We ran hybrid DFT (HSE06) on Sc_Ga-V_Ga in GaN (charge 0, spin 3/2, about Cs symmetry, nucleus: Ga with 4 N at 1.92 to 1.94 Å, 3.9 Å from the atom with the most spin, mean of 2 alike) (remark: the isotropic part lacks core polarization) and found that its isotropic hyperfine parameter a(⁶⁹Ga) is -32.4 MHz and its anisotropic part (A∥ − a_iso)/2 of the ⁶⁹Ga hyperfine interaction is -0.28 MHz.
We ran r2SCAN on HSE06 geometries on C on O's site next to interstitial Li in β-Ga2O3 (C2/m) (charge 0, spin 1/2, on the O site with 4 Ga at a mean 2.01 Å, about C1 symmetry, nucleus: Ga with 3 O at 1.82 to 1.94 Å, 1 C at 1.92 Å and 1 Li at 2.33 Å, 1.92 Å from the atom with the most spin) (remark: this charge is never the stable one; the isotropic part lacks core polarization; in a test radical the isotropic part was over 25% off the all-electron value) and found that its isotropic hyperfine parameter a(⁶⁹Ga) is -142 MHz and its anisotropic part (A∥ − a_iso)/2 of the ⁶⁹Ga hyperfine interaction is 4.50 MHz.